First-principles data

Formula & Space group & Case & Method & Remark & Result \\
\hline
Gd–Ga co-doped polar o-phase ZrO$_2$ (Pca2_1) with Gd on 3.12% and Ga on 3.12% of cation sites, compensated by vacancies on 1.56% of O sites & - & stress-free, one quasi-random Zr30GdGaO63 cell, single domain, axis 1 the long one and 3 along the polarization as counted from fluorite & DFT-r2SCAN & not checked against measurements & piezoelectric constant d33 -1.3 pm/V; piezoelectric constant d31 -2.6 pm/V; piezoelectric constant d32 -3.0 pm/V; piezoelectric constant d15 -2.2 pm/V; piezoelectric constant d24 11.9 pm/V; piezoelectric constant d33,f of a clamped film (along c) -3.05 pm/V \\
AlHI* dissociation to AlH* + I* on the CoAl(110) surface exposing both Al and Co & - & - & RPBE//rev-vdW-DF2 & - & activation barrier from the adsorbed reactant 0.81 eV \\
cubic Cu & Fm$\bar{3}$m, #225 & indium on a lattice site (In$_{\mathrm{Cu}}$) & DFT-r2SCAN & - & relaxation volume (216-site supercell) 10.1 Å³; distance from the defect atom to the nearest Cu atom 2.62 Å; Bader charge of the In defect atom 0.41 e \\
the reaction AlHI2* → AlHI* + I* on Al/Ni-terminated NiAl(110) & - & - & harmonic transition-state theory on r2SCAN+rVV10//rev-vdW-DF2 & the same calculation in rev-vdW-DF2 missed its lab check on barriers & log10 of the forward rate constant in s⁻¹ (200 °C) 11.7; log10 of the forward rate constant in s⁻¹ (300 °C) 11.8; log10 of the forward rate constant in s⁻¹ (400 °C) 11.9; log10 of the backward rate constant in s⁻¹ (300 °C, per site at unit coverages) 10.0; log10 of the reaction probability per collision from the gas (300 °C) 0.0 \\
bare (0001) face of ruthenium & - & reaction [C5H6O2]H* + Hf(OtBu)4 → [C5H6O2]Hf(OtBu)3* + tBuOH (Hf(OtBu)4 = tetrakis(tert-butoxo)hafnium) at a full inhibitor layer of acetylacetone (enol) (bound by Hacac → C5H7O2* + ½ H2; 2.5 per nm²), 1.57 nm² cell, gas at 10 Pa & transition-state theory on rev-vdW-DF2//r2SCAN+rVV10 & not checked against measurements; with estimated vibrations & Arrhenius activation energy of the reaction from the adsorbed state (250 °C) 0.89 eV; log10 of the rate constant of the reaction from the adsorbed state in s⁻¹ (250 °C) 3.2; log10 of the reverse rate constant in s⁻¹ (250 °C) 8.2; Arrhenius activation energy of desorption of the gaseous product (250 °C) 0.91 eV; log10 of the rate constant of desorption of the gaseous product in s⁻¹ (250 °C) 5.6; log10 of the reaction probability per collision (250 °C) -11.8 \\
phosphorus-substituted Al$_{0.75}$Sc$_{0.25}$N in the wurtzite structure at an anion-site concentration of 2.08% & - & stress-free, one quasi-random Al36Sc12PN47 cell, single domain & DFT (LDA) & not checked against measurements & piezoelectric constant e33 2.44 C/m²; piezoelectric constant e31 -0.75 C/m²; piezoelectric constant e15 -0.28 C/m²; piezoelectric constant e31,f of a clamped film -2.13 C/m² \\
OH-terminated wz-CoO(0001), 5.7 bridge-bonded OH per nm², a model for cobalt's native oxide & - & reaction Ru(EtCp)2 → C14H17Ru* + H* (by C-H scission; Ru(EtCp)2 = bis(ethylcyclopentadienyl)ruthenium) at a full inhibitor layer of acetic acid (bound by AcOH + OH* → C2H3O2* + H2O; 5.7 per nm²), 1.40 nm² cell & optB88-vdW//r2SCAN+rVV10 & not checked against measurements; this method nearly closes the oxide's gap & reaction energy (from the separated reactants to the adsorbed products) 1.58 eV \\
gaseous SiF2(OSiH3)⁻ & - & singlet, anion of: difluoro(siloxo)silicon & ωB97X-D3(BJ) & - & zero-point energy 0.943 eV; lowest harmonic wavenumber 47 cm-1; highest harmonic wavenumber 2212 cm-1 \\
AlN(10$\bar{1}$0)-supported Zn_6 cluster (bare support) & - & unreacted with the surface & r2SCAN+rVV10 & this method missed its lab check; a larger cell may hold a lower, longer shape & energy of the heaped or upright form less the flat-lying form -0.02 eV \\
4H-SiC & - & boron–oxygen complex (B$_{\mathrm{Si}}$–O$_{\mathrm{C}}$), in its lowest form at each charge & DFT-HSE06 & not checked against measurements & change in formation energy at a hydrostatic volume change of -1.5% (charge +1, Fermi level at the valence band top) -144 meV; change in formation energy at a hydrostatic volume change of +1.5% (charge +1, Fermi level at the valence band top) 137 meV; change in formation energy at -2% biaxial strain in the (001) plane (charge +1, Fermi level at the valence band top) -185 meV; change in formation energy at +2% biaxial strain in the (001) plane (charge +1, Fermi level at the valence band top) 270 meV; change in formation energy at -1% strain under uniaxial stress along [100] in the most favourable orientation (charge +1, Fermi level at the valence band top) -67 meV; change in formation energy at +1% strain under uniaxial stress along [100] in the most favourable orientation (charge +1, Fermi level at the valence band top) 31 meV \\
cubic Nb & Im$\bar{3}$m, #229 & self-supporting film (orientation (100), thickness 1.83 nm), 11 atomic layers, 300 K, current along [011] & RPBE on rescaled r2SCAN geometries & not checked against measurements & ballistic conductance per width (Fermi level shifted by -0.2 eV) 33.2 G₀/nm; ballistic conductance per width (Fermi level shifted by -0.1 eV) 30.8 G₀/nm; ballistic conductance per width (Fermi level shifted by +0.1 eV) 22.8 G₀/nm; ballistic conductance per width (Fermi level shifted by +0.2 eV) 20.4 G₀/nm \\
gas-phase reaction MoF6 → MoF5 + F & - & - & r2SCAN-D4//PBE0-D3(BJ) & - & reaction enthalpy at 298 K 406.8 kJ/mol \\
bare (110) face of molybdenum & - & reaction [C4H7O]* + Mo(CO)6 → [C4H7O]Mo(CO)5* + CO at a full inhibitor layer of butanal (bound by butanal → C4H7O* + ½ H2; 5.9 per nm²), less one molecule per cell,, 1.54 nm² cell, gas at 10 Pa & transition-state theory on optB88-vdW//r2SCAN+rVV10 & not checked against measurements; a higher saddle may lie on the way; an unconfirmed saddle; with estimated vibrations & log10 of the rate constant of the reaction from the adsorbed state in s⁻¹ (250 °C) -14.1 \\
gas-phase conversion of SiH(CH$_3$)$_3$ to Si(CH$_3$)$_3$(OCH$_3$) via protonolysis by CH$_3$OH with release of H$_2$ & - & - & transition-state theory with Eckart tunneling on r2SCAN-D4//ωB97X-D3(BJ) & the same calculation in ωB97M-V missed its lab check on rates & log10 of the rate constant in cm³ molecule⁻¹ s⁻¹ (100 °C, high-pressure limit) -32.1; log10 of the rate constant in cm³ molecule⁻¹ s⁻¹ (200 °C, high-pressure limit) -28.3; log10 of the rate constant in cm³ molecule⁻¹ s⁻¹ (300 °C, high-pressure limit) -25.8; log10 of the rate constant in cm³ molecule⁻¹ s⁻¹ (400 °C, high-pressure limit) -24.0 \\
hcp-Ru(0001)/rocksalt-TiN(001) (6 atomic layers)/hcp-Ru(0001) junction & - & listed from the bottom up, matched at 16:11:16 surface cells, strained by up to 2.1%, each crystal's close-packed rows turned from the last one's by 4° then 4° & DFT-r2SCAN & an idealized interface; a lower structure may exist & interlayer spacing (between the lower Ru and the TiN) 2.24 Å; shortest Ru-N distance (between the lower Ru and the TiN) 2.16 Å; shortest Ru-Ti distance (between the lower Ru and the TiN) 2.42 Å \\
m-HfO$_2$ & - & sulfur substitutional on oxygen (S$_{\mathrm{O}}$), charge +1, spin 1/2, on the O site with 3 Hf at a mean 2.08 Å, about C1 symmetry, nucleus: Hf with 6 O at 2.06 to 2.17 Å and 1 S at 2.44 Å, 2.44 Å from the atom with the most spin & DD-PBE0 on HSE06 geometries & this charge is never the stable one; the isotropic part lacks core polarization & isotropic ¹⁷⁷Hf hyperfine coupling a -13.5 MHz; axial ¹⁷⁷Hf hyperfine coupling b (A∥ = a + 2b) -0.70 MHz \\
a single Mo adatom on one layer of pseudomorphic Cu on Ir(111) & - & - & r2SCAN+rVV10 & this method missed its lab check on metal adatoms; the adatom is metastable, as it's lower once it enters or rearranges the surface; it's partly embedded in the top layer; the added element's arrangement is assumed & adsorption energy from the free atom (negative if bound) -3.390 eV \\
cyclo[CH(SiI)CHCHCHCH]* → Cp(ads) + SiI* on the Si-terminated (10$\bar{1}$2) surface of TaSi$_2$ & - & - & RPBE//rev-vdW-DF2 & not checked against measurements & reaction energy (each species adsorbed separately) -0.28 eV \\
amorphous In-Zn oxide (In:Zn = 1:3) & - & Zn atom (bonded to 4 O; 2.61 Å from the defect) at interstitial H (charge -1; as a hydroxyl; nearest metals Zn at 2.0 Å, Zn at 2.2 Å, Zn at 2.6 Å, In at 2.6 Å and Zn at 2.7 Å) & HSE06 on r2SCAN geometries & such values missed their lab check; a learned potential made the glass; it may ionize in a larger cell; metals trap two of the electrons, and in HSE06 such forms are almost never as stable as charge +1 & quadrupole coupling C_Q of ⁶⁷Zn 27.5 MHz \\
interstitial H in amorphous InGaZnO4 of low density (4.75 g/cm³) & - & 168-atom sample no. 8 & DFT-r2SCAN & a learned potential made the glass; the activation energy is too high, to judge by measurements & long-range migration barrier from the deepest site (charge +1) 1.76 eV \\
gas-phase reaction NbCl5 + SiH4 → NbHCl4 + SiH3Cl & - & - & ωB97M-V//PBE0-D3(BJ) in PySCF & not checked against measurements & reaction enthalpy at 298 K 10.4 kJ/mol \\
BSG dielectric containing four boron atoms per 15 silicon atoms (represented by Si$_{30}$B$_8$O$_{72}$) & - & reaction B-O + H2O → B-OH + H-O of one molecule with one B-O bond, at one 1.37 Å bond picked for a low transition state, with the attacked B bonded to 3 O, and the leaving O to 1 B and 1 Si at an angle of 124° to the bond & transition-state theory on r2SCAN+rVV10 & not checked against measurements; the glass is a bond-switching model; no tunnelling or back reaction & log10 of the prefactor in s⁻¹ (including the zero-point term, 25 °C) 14.8; log10 of the rate constant in s⁻¹ (once the molecule is beside the bond, 400 °C) 7.6; log10 of the rate per bond in s⁻¹ (in equilibrium with the gas at 1 bar, 400 °C) 3.0; log10 of the prefactor in s⁻¹ (including the zero-point term, 400 °C) 13.8; log10 of the rate constant in s⁻¹ (once the molecule is beside the bond, 900 °C) 9.9; log10 of the rate per bond in s⁻¹ (in equilibrium with the gas at 1 bar, 900 °C) 3.9 \\
amorphous Al2O3 with 7.2 F per nm² & - & C atom (bonded to 3 H and C; one of 2 alike) of intact adsorbed iPrOH, coverage 0.90 per nm² & HSE06 ΔSCF on r2SCAN+rVV10 geometries & not checked against measurements; one small patch, and a learned potential made the glass; the surface is metastable, as it has a lower form & core-level C 1s binding-energy shift (relative to C bonded to 3 H and C in gaseous iPrOH) 0.81 eV \\
monoclinic Pb$_2$P$_3$O$_{10}$ & Cm, #8 & r2SCAN structure, axes c < a < b & DFT-PBEsol & - & mean Fermi velocity 1.80 ×10⁵ m/s \\